First-principles data

ωB97M-V/SMD//B3LYP-D4 gives the aqueous cleavage of the Ti-N bond of Ti(OOH)(OH)2-NHTi(OH)3 (a cluster model of titanium nitride in peroxide) by HF with H3O⁺ (1 M pre-complexed etchant, +3 explicit H2O, new metal-ligand bond forms first) (remark: this method missed its lab check; rough, as its top isn't a saddle; the metal has fewer neighbors than in many solids, so may react far more easily than its film; the metal may hold too few waters; ωB97M-V's barriers on metals are below measured ones; forms with a further bridge, which can be much lower, were left out) an effective activation Gibbs energy at 25 °C (maximum rise above the lowest preceding minimum, reactants included) of 28.4 kJ/mol and a log10 of the pseudo-first-order Eyring rate constant per bond in s⁻¹ at 25 °C and 1 mol/L preassociated etchant of 7.8.
r2SCAN+rVV10 gives layered hexagonal (held flat) AlN with Gd on 33.3% of the cation sites (clamped to the wurtzite phase's (0001) plane at -2% biaxial strain, one quasi-random Al32Gd16N48 cell) (remark: not checked against measurements) a relative energy with respect to the wurtzite film of 473.5 meV per formula unit.
CCSD(T)//PBE0-D3(BJ) predicts that the gas-phase reaction Al(OiPr)3 + NH3 → Al(NH2)(OiPr)2 + iPrOH (remark: not checked against measurements) has a ΔrH(298 K) of 48.5 kJ/mol.
r2SCAN+rVV10 gives a surface Si atom (bonded to H and 2 Si, and to C of the adsorbate; 1.4 Å below the adsorbate-free surface's top heavy atom) beside reacted 3-hexyne (inserted into a surface Si-Si bond) on Si(100)-(2×1), with one OH and one H on each dimer, and every OH on the same side of the row (coverage 0.85 per nm²) (remark: other products may be lower) a Si–H bond length of 1.49 Å, a bond distance R(Si–Si) of 2.35 Å and a Si(surface)-C(adsorbate) bond distance of 1.89 Å.